α-PdCl₂(110), reaction Pd* + 2 Cl* + 2 HI(g) → Pd vacancy + PdI2(g) + 2 HCl(g) at a top Pd atom (originally bonded to 4 Cl), 1.55 nm² cell
functional: rev-vdW-DF2//r2SCAN+rVV10
remark: r2SCAN+rVV10 missed its lab check on which materials etch; another spin state is close in energy
total reaction energy per atom removed: 3.33 eV